PBE0 gives MgNiO2 (space group R-3m) a calculated widest gap near the Fermi level of 5.566 eV, a calculated gap between filled and empty levels of 5.566 eV and a largest spin moment on one atom of 1.698 μB.
PBEsol predicts that a neutral N vacancy (site 7 of 8) in SiGe5N8 (space group Pm) (28-atom cell) has a mean outward shift of the defect site's first shell of neighbours of -0.073 Å and a largest shift of a host atom of 0.280 Å.